When the reaction Al* + 3 F* + 3 NH3(g) → Al vacancy + Al(NH2)3(g) + 3 HF(g) at a top Al atom (originally bonded to 3 F and 3 O) on fluorinated α-Al2O3(0001), with 10.2 F per nm² (in a rebuilt form of the surface, 1.37 nm² cell) is calculated with rev-vdW-DF2//r2SCAN+rVV10 (remark: r2SCAN+rVV10 missed its lab check on which materials etch; the surface has many rebuilt forms, and lower ones may exist), the overall reaction energy per removed atom is 7.03 eV.

We ran harmonic transition-state theory on rev-vdW-DF2 on SiCl<sub>3</sub>N(CH<sub>3</sub>)<sub>2</sub>* dissociation to SiCl<sub>2</sub>N(CH<sub>3</sub>)<sub>2</sub>* + Cl* over Si-terminated HfSi(210) (lattice constants b < c < a) (remark: this method missed its lab check on barriers) and found that its log10 k<sub>fwd</sub> (s⁻¹) at 200 °C is 11.1, its log10 k<sub>fwd</sub> (s⁻¹) at 300 °C is 11.3, its log10 k<sub>fwd</sub> (s⁻¹) at 400 °C is 11.4, its log10 k<sub>b</sub> (s⁻¹ per site, unit coverages) at 300 °C is -6.9 and its log10 of the reaction probability per gas-surface collision at 300 °C is -0.2.

We ran optB86b-vdW on r2SCAN geometries on Ge solute in niobium nitride (Nb<sub>2</sub>N) (P-31m) (rich limits set by the pure elements or spontaneous vacancies, ignoring other compounds) (remark: not checked against measurements; a lower, disordered structure isn't counted; this route is in doubt) and found that its equilibrium E<sub>a</sub> for interstitial diffusion from the ground-state site, Nb-rich is 3.43 eV and its equilibrium E<sub>a</sub> for interstitial diffusion from the ground-state site, N-rich is 4.55 eV.

When a Ga-on-As antisite adjacent to a Ga-on-As antisite in ZB GaAs (charge 0, spin 1, about Cs symmetry, nucleus: Ga with 4 As at 2.45 to 2.47 Å, 6.13 Å from the atom with the most spin) is calculated with DD-PBE0 on HSE06 geometries (remark: the ground state is unsure), the ∫(ρ↑ − ρ↓) dV over the atom's Voronoi cell is 0.037 electrons.

When one Ar atom in GeSe (amorphous) (at one cell's lowest site, centred 3.36 Å from the nearest atom of the undisturbed glass, closest contact Ar to Se 3.46 Å) is calculated with PBE0-D3(BJ) on r2SCAN+rVV10 geometries (remark: not checked against measurements; a learned potential made the glass), the incorporation energy relative to the isolated gas species (negative if bound) is -0.19 eV.

We ran r2SCAN+rVV10 on wurtzite GaN with Zn on 8.33% of the cation sites and Zr on 8.33% of the cation sites ((0001) film at +2% biaxial strain, one quasi-random Ga40Zn4Zr4N48 cell, single domain) and found that its clamped-ion e33 is -0.83 C/m2, its internal-strain part of the piezoelectric stress constant e33 is 2.33 C/m2 and its clamped-ion C33 is 399 GPa.

When the gas-phase ligand exchange CuI + SiCl4 → CuCl + SiCl3I is calculated with ωB97X-D3(BJ), the ΔS of reaction at 1 bar and 298 K is 12.9 J/(mol K) and the zero-point energy difference (products minus reactants) is -1.3 kJ/mol.

When a surface Si atom (bonded to H and 3 Si; 1.3 Å below the adsorbate-free surface's top heavy atom) beside reacted acetylacetone (enol) (split into C5H7O2 (on Si) and H (on Si)) on bare Si(111), with adatoms and rest atoms (2×2) (coverage 0.65 per nm²) is calculated with HSE06 ΔSCF on r2SCAN+rVV10 geometries (remark: the real surface's full reconstruction is left out; other products may be lower), the E<sub>B</sub>(Si 2p3/2) (adsorbate-free surface E<sub>vac</sub> = 0, calibrated to one experimental line) is 104.12 eV and the Si 2p3/2 CLS relative to the substrate component is 0.02 eV.

When a Zn atom (bonded to 4 O; 2.87 Å from the defect) at interstitial H (charge +1; as a hydroxyl; nearest metals Ga at 2.4 Å, Ga at 2.4 Å, Ga at 2.8 Å, Zn at 2.9 Å and Ga at 3.0 Å) in amorphous oxide with a metal composition of In:Ga:Zn = 1:4:1 is calculated with HSE06 on r2SCAN geometries (remark: such values missed their lab check; a learned potential made the glass), the electric quadrupole interaction constant C_Q(⁶⁷Zn) is 25.9 MHz.

When the etch step *RuO3 + *Cl → RuO3Cl(g) (the Ru is an adatom, and takes Cl from the terrace) on Ru(10-10) with its terrace covered by 6.5 Cl per nm² (0.92 nm² cell) is calculated with rev-vdW-DF2//r2SCAN+rVV10 (remark: not checked against measurements; a higher saddle may lie on the way; its electronic state is in doubt; r2SCAN+rVV10's magnetism here may be an artefact), the ΔE‡ is 0.39 eV and the E<sub>a</sub>,rev (from the adsorbed products) is 0.91 eV.

When Zn at the Σ9 (221)[1-10] symmetric tilt grain boundary in fcc Rh (1.15 solute atoms per nm²) is calculated with r²SCAN (remark: this method missed its lab check), the lowest segregation energy E<sub>seg</sub>,min with respect to the most stable solute site in bulk Rh (negative if bound) is -0.10 eV.

We ran rev-vdW-DF2 on the reaction AlH(CH3)2* → Al(CH3)2* + H* on Al/Rh-terminated RhAl(110) precovered with 15.8 Rh per nm² (1.01 nm² cell) (remark: this method missed its lab check on clean surfaces' barriers; an adsorbed state may be short-lived; the top lies below the separated reactants or products) and found that its E<sub>a</sub>,rev (from separately adsorbed products) is -0.07 eV.

We ran r2SCAN+rVV10//rev-vdW-DF2 on cyclo[CCCHCHCH]* -> CHCHCCCH* on Co/Si-terminated CoSi<sub>2</sub>(110) (remark: not checked against measurements; the surface itself rearranges) and found that its reaction energy with each species adsorbed separately is 0.66 eV.

We ran r2SCAN+rVV10 on rev-vdW-DF2 geometries on an ordered monolayer of the alcohol C18H38O (R-OH → RO* + ½ H2, R = octadecyl) on clean Ir(111) single-crystal surface (5.24 molecules per nm², 1 per cell) (remark: this kind of calculation missed its lab check; such changes were mostly too negative) and found that its ΔWF upon coating is -1.14 eV.

When interstitial W in amorphous Ta<sub>39</sub>Al<sub>14</sub>N<sub>47</sub> (relaxed from the largest voids, mean over sites) is calculated with RPBE on r2SCAN geometries (remark: not checked against measurements; a learned potential made the glass), the solution energy referenced to bulk W is 2.33 eV.

When N<sub>2</sub>H<sub>4</sub>* + I* → NH<sub>2</sub>NH* + HI* on Mo(110) predosed to 5.3 I per nm² (1.12 nm² cell) is calculated with harmonic transition-state theory on RPBE//rev-vdW-DF2 (remark: the barrier may be too high, as the path starts above the reactants' lowest state), the log10 k<sub>b</sub> (s⁻¹ per site, unit coverages) at 300 °C is 8.5.

We ran rev-vdW-DF2 on a single Ru adatom on α-cristobalite SiO2(101) with 2.4 OSiMe3 and 2.4 OH per nm² (unreacted with the surface) (remark: the same calculation in r2SCAN+rVV10 missed its lab check; rests on an intact structure that is metastable against reacting with the surface) and found that its energy released on adsorbing a free atom from vacuum (positive if exothermic) is 1.07 eV.

We ran RPBE//rev-vdW-DF2 on the reaction Al(Me-amd)(CH3)* → Al(Me-amd)* + CH3* on Al/Cu-terminated θ-CuAl2(101) (Me-amd: N,N'-dimethylacetamidinate) and found that its intrinsic activation energy of the surface step, from the adsorbed reactant is 0.41 eV.

We ran r2SCAN+rVV10 on the reaction N-AlCl2* + NH3 + NH3 → N-AlCl(NH2)* + NH3·HCl (co-reactant's ligand exchange; following N-H* + AlCl3 → N-AlCl2* + HCl; the grafted Al is bonded to one N and two NH2 of the surface) on NH<sub>2</sub>/H-terminated AlN(10-10) (one NH<sub>2</sub> per surface Al, one H per surface N) (0.93 nm² cell) and found that its ZPE contribution to E<sub>a</sub> (from the adsorbed state) is -0.02 eV, its ΔE<sub>ZPE</sub> of the TS, referenced to infinitely separated reactants is 0.15 eV and its zero-point correction to the co-adsorption energy of both molecules before reaction is 0.17 eV.

When yttrium- and hydrogen-doped tetragonal ZrO<sub>2</sub> (space group P42/nmc) with Y on 6.25% of the cation sites and H on 3.12% of the anion sites (stress-free, one quasi-random Zr30Y2O62H2 cell) is calculated with LDA (remark: not checked against measurements), the orientationally averaged ε<sub>∞</sub> is 5.57.

When Na substituting for Zn adjacent to a vacant O site in wurtzite ZnO (P6<sub>3</sub>mc) (net spin 1 μB at charge 0 and 0 μB at charge -1) is calculated with r²SCAN (remark: one charge is never the lowest (negative U)), the mass-weighted structural difference ΔQ = (Σ m<sub>i</sub> ΔR_i²)^½ between charge states 0 and -1 is 5.47 amu^½ Å and the peak atomic displacement for the 0/-1 charge-state pair is 0.40 Å.

When calcium-doped ZnS, hexagonal BN-like polymorph with planarity enforced, 4.17% cation-site doping (stress-free, one quasi-random Zn46Ca2S48 cell) is calculated with r2SCAN+rVV10, the volume per cation is 39.64 Å^3 and the lattice parameter ratio c/a is 1.469.

When a V adatom on Fe(100) is calculated with r2SCAN+rVV10 (remark: this method missed its lab check on metal adatoms; functionals disagree on its spin), the E<sub>ad</sub>, free-atom reference (negative for exothermic adsorption) is -4.247 eV.

When Mn on Ga's site next to a vacancy of Ga in wurtzite GaN (P63mc) (in its lowest form at each charge) is calculated with r²SCAN (remark: the spin is unsure; not checked against measurements), the defect relaxation volume in charge state -1 at E<sub>F</sub> = E<sub>VBM</sub> is 1.6 Å^3, the relaxation volume at charge -1, Fermi level at the bottom of the conduction band is -4.1 Å^3, the dE_f/dε_∥ ((001) biaxial strain, tension positive, charge state -1, E<sub>F</sub> = E<sub>VBM</sub>) is -86 meV/%, the strain derivative of the defect formation energy for uniaxial stress along [100] (tensile strain positive), charge state -1, E<sub>F</sub> at the VBM, minimum over defect orientations is -58 meV/% and the max ∂E<sub>form</sub>/∂ε for [100] uniaxial stress, tension positive, maximum taken over orientations, charge state q = -1, ε<sub>F</sub> = VBM is -15 meV/%.